Simulation summary

| Crystal | System | Method | Remark | Most stable charge state q with Fermi level at the valence-band maximum of β-Ga2O3 [e] | Preferred charge state for Fermi level at CBM (β-Ga2O3) [e] |
|---|---|---|---|---|---|
| an O vacancy near the interface of amorphous SiO2 on β-Ga2O3(-201) | 2.9 Å into the β-Ga2O3 from interface 1, at a site bonded to 4 Ga | r2SCAN | one site in one model; shallow levels aren't counted | 2 | -2 |